Simulation summary

Within DD-PBE0 on HSE06 geometries, Zr substituting for Al (Zr_Al) in aluminum nitride (charge 0, spin 1/2, about Cs symmetry, nucleus: Zr with 5 N at 2.06 to 2.74 Å, part of the defect and with the most spin) (remark: not checked against measurements) is found to have a ⁹¹Zr nuclear quadrupole coupling constant (NQCC) of -22.8 MHz.
A pair made of N substituting for O and F substituting for O (N_O–F_O) in monoclinic zirconia (charge +1, spin 1/2, on the O site with 3 Zr at a mean 2.09 Å and the O site with 3 Zr at a mean 2.09 Å, about C1 symmetry, nucleus: Zr with 5 O at 2.05 to 2.22 Å, 1 N at 2.13 Å and 1 F at 2.35 Å, 2.13 Å from the atom with the most spin) was studied in r2SCAN on HSE06 geometries (remark: this charge is never the stable one; the sign means little, as η is near 1), where its ⁹¹Zr nuclear quadrupole coupling constant (NQCC) equals -40.0 MHz.
In on Hf's site next to Zr on Hf's site in monoclinic HfO2 (P21/c) (charge +1, spin 1, about C1 symmetry, nucleus: Zr with 7 O at 2.04 to 2.22 Å, part of the defect, 2.15 Å from the atom with the most spin) was studied in DD-PBE0 on HSE06 geometries (remark: the sign means little, as η is near 1), where its ⁹¹Zr nuclear quadrupole coupling constant (NQCC) equals -8.07 MHz.
Within PBEsol on HSE06 geometries, a pair made of an interstitial H atom and a vacant O site (H_i–Va_O) in tetragonal zirconium silicate (I4_1/amd, No. 141) (charge 0, spin 1/2, about Cs symmetry, nucleus: Zr with 7 O at 2.09 to 2.30 Å and 1 H at 2.36 Å, 3.76 Å from the atom with the most spin) (remark: not checked against measurements; this charge is never the stable one) is found to have a ⁹¹Zr nuclear quadrupole coupling constant (NQCC) of -37.8 MHz.
Within hybrid DFT (HSE06), a pair made of a vacant Hf site and W substituting for Hf (Va_Hf–W_Hf) in HZO (Pc, No. 7) (polar orthorhombic phase, Hf and Zr in alternate (001) planes, charge -1, spin 1/2, about C1 symmetry, nucleus: Zr with 7 O at 2.01 to 2.28 Å, 2.15 Å from the atom with the most spin) (remark: this charge is never the stable one) is found to have a ⁹¹Zr nuclear quadrupole coupling constant (NQCC) of -18.1 MHz, a quadrupole asymmetry parameter of 0.67, an integrated spin magnetization in the atom's Voronoi volume of -0.011 electrons, a net s-electron spin within the atom's projector augmented-wave sphere of -0.003 electrons and a d-orbital spin population in the atom's PAW sphere of -0.008 electrons.
A pair made of Zr substituting for Al and Si substituting for Al (Zr_Al–Si_Al) in corundum (alumina) (charge -1, spin 1/2, about C1 symmetry, nucleus: Zr with 6 O at 2.10 to 2.23 Å, part of the defect and with the most spin) was studied in r2SCAN on HSE06 geometries (remark: not checked against measurements; this charge is never the stable one), where its ⁹¹Zr nuclear quadrupole coupling constant (NQCC) equals 29.0 MHz.
Within r2SCAN on HSE06 geometries, Zr substituting for Mg (Zr_Mg) in magnesium oxide (charge +1, spin 1/2, about D4h symmetry, nucleus: Zr with 6 O at 2.10 to 2.18 Å, part of the defect and with the most spin) (remark: not checked against measurements) is found to have a ⁹¹Zr nuclear quadrupole coupling constant (NQCC) of -15.0 MHz.
A pair made of an O self-interstitial and Zr substituting for Y (O_i–Zr_Y) in cubic yttrium oxide (Ia-3, No. 206) (charge 0, spin 1/2, on the Y site with 6 O at a mean 2.28 Å, about C1 symmetry, nucleus: Zr with 7 O at 2.12 to 2.25 Å, part of the defect, 2.12 Å from the atom with the most spin) was studied in r2SCAN on HSE06 geometries (remark: this charge is never the stable one; the sign means little, as η is near 1), where its ⁹¹Zr nuclear quadrupole coupling constant (NQCC) equals -18.0 MHz.
A pair made of Zr substituting for Si and F substituting for O (Zr_Si–F_O) in alpha-quartz silica (charge 0, spin 1/2, about C1 symmetry, nucleus: Zr with 3 O at 1.92 to 1.95 Å and 1 F at 2.24 Å, part of the defect and with the most spin) was studied in PBEsol on HSE06 geometries (remark: not checked against measurements; this charge is never the stable one; the sign means little, as η is near 1), where its ⁹¹Zr nuclear quadrupole coupling constant (NQCC) equals -38.7 MHz.